Computed values

Cl at the Σ5 (210)[001] symmetric tilt grain boundary in fcc Cu, substituting for Cu, 7.0 solute atoms per nm² / r2SCAN + Landauer transport (remark: this method missed its lab check on pure metals' clean boundaries; the solute changed the boundary's structure; the solute may have parted the grains; may not be converged) / specific resistance added to the clean boundary's: 4.88 fΩ m² / specific resistance: 5.03 fΩ m² / mean electron reflection probability: 85.3 % / Landauer conductance per area: 0.1698 ×10¹⁵ S/m²
single V adatom on freestanding single-layer h-BN with an N-centred tetravacancy (central N and its three neighbours removed) / RPBE on r2SCAN+rVV10 geometries (remark: the same calculation in r2SCAN+rVV10 missed its lab check) / binding energy (at its deepest site, against the free atom, positive if bound): 8.40 eV / energy relative to an adatom on the pristine sheet (at its deepest site): -8.12 eV
gaseous Ni(CO)2(thf), name: dicarbonyl(tetrahydrofuran)nickel / r2SCAN-D4//ωB97X-D3(BJ) (remark: not checked against measurements; the double hybrid and the other functionals disagree) / vertical ionization energy: 7.48 eV / adiabatic ionization energy: 7.02 eV / adiabatic electron affinity (the anion is in loosely held pieces): 0.17 eV / anion vertical detachment energy (the anion is in loosely held pieces): 1.20 eV
a-InGaZnO4 with 6.9 OH/nm², etch step *In + *OH + HI(g) → *In-I + H2O(g) (HI turning OH into H2O, with its I going to In), 1.16 nm² slab cell / r2SCAN+rVV10 (remark: not checked against measurements; a better way to the gas may need less; one patch of a glass that a learned potential made; the surface is metastable, as it has a lower form) / desorption energy of the gaseous product: 0.55 eV
surface reaction cyclo[CH2CH2CHCHCH](ads) → CpH(ads) + H(ads) on N/Ti-terminated TiN(100) / r2SCAN+rVV10//rev-vdW-DF2 (remark: not checked against measurements) / reaction energy (each species adsorbed separately): 0.97 eV
gas-phase reaction SiCl(CH3)3 + HCl → SiCl2(CH3)2 + CH4 / ωB97M-V//ωB97X-D3(BJ) / Eckart tunneling factor at the highest transition state (100 °C): 1.1 / Eckart tunneling factor at the highest transition state (200 °C): 1.1 / Eckart tunneling factor at the highest transition state (300 °C): 1 / Eckart tunneling factor at the highest transition state (400 °C): 1
an intermediate of the gas-phase ligand exchange NbBr5 + BH3 → NbHBr4 + BH2Br, singlet, with both the old and the new bonds / ωB97X-D3(BJ) / entropy at 298 K and 1 bar relative to the separated reactants: -146.9 J/(mol K) / Nb-B distance (additional bond between the two reactants): 2.74 Å / Nb-B Mayer bond order (additional bond between the two reactants): 0.22 / total Hirshfeld charge on the first reactant's atoms: 0.23 e
AlN, As-on-N substitution (As_{N}), charge state q = 0 / HSE06 hybrid DFT / distance from As to Al (the 3 nearest Al): 2.21 Å / stretching force constant between As and Al (the 3 nearest Al): 14.7 eV/Å² / distance from As to Al (the 4th nearest Al): 2.26 Å / stretching force constant between As and Al (the 4th nearest Al): 11.5 eV/Å²
aqueous [Cu(C2H7NO)(H2O)4]²⁺, octahedral, doublet, ligand bound by 1 alcohol OH and 1 amine N, protonated at coordinated alcohol O; ligand, in any protonation state: ethanolamine / B3LYP-D4/C-PCM with no outer waters / bond length from Cu to the ligand's amine N: 1.991 Å / bond length from Cu to the ligand's alcohol OH: 2.099 Å / shortest bond length from Cu to water: 2.018 Å / longest bond length from Cu to water: 2.322 Å
amorphous SiO2 with 4.1 Si-CH3 per nm², I atom (bonded to Si of the surface) of reacted HfI4 (split into HfI3 (on O) and I (on Si)), coverage 0.69 per nm² / PBEsol ΔSCF on r2SCAN+rVV10 geometries (remark: not checked against measurements; one small patch, and a learned potential made the glass; other products may be lower) / core-level I 3d5/2 binding-energy shift (relative to I bonded to Hf in gaseous HfI4): -1.37 eV
aqueous conversion of [Hf(H2PO2)(OH)3(H2O)2] (distorted octahedral, singlet, ligand bound by 1 O) to [Hf(H2PO2)(OH)3(H2O)3] (pentagonal bipyramidal, singlet, ligand bound by 1 O), balanced by liquid water; ligand, in any protonation state: hypophosphite / PBE0-D3(BJ)/SMD//B3LYP-D4 with no outer waters (remark: not checked against measurements) / standard Gibbs energy change at 25 °C: 32.6 kJ/mol
Cu2O(100) with 5.6×10¹⁴ cm⁻² bridging OH (copper native oxide model), reaction Ru(tmm)(CO)3 → Ru(tmm)(CO)2* + CO (Ru(tmm)(CO)3 = tricarbonyl(trimethylenemethane)ruthenium) at a full inhibitor layer of bis(dimethylamino)dimethylsilane (bound by SiMe2(NMe2)2 + H* → SiC4H12N* + C2H7N; 1.4 per nm²), supercell area 1.43 nm², p_gas = 10 Pa / transition-state theory on optB88-vdW//r2SCAN+rVV10 (remark: not checked against measurements; with estimated vibrations) / Arrhenius activation energy of the reaction from the adsorbed state (250 °C): 1.79 eV / log10 of the rate constant of the reaction from the adsorbed state in s⁻¹ (250 °C): -4.9 / log10 of the reverse rate constant in s⁻¹ (250 °C): 10.7 / log10 of the reaction probability per collision (250 °C): -16.2